Q: What does r²SCAN+D4 give for Th4C3 (R-3m)?
A: The formation energy per atom is -0.38 eV per atom.
Experiment gives ThC0.75 (alloy, Fm-3m) a formation enthalpy of -16.6 kcal/mol (298 K, oxygen bomb calorimetry).

Task: estimate the r²SCAN+rVV10 result for Zr4GaC2 (Cmcm).
Answer: formation energy per atom -0.84 eV per atom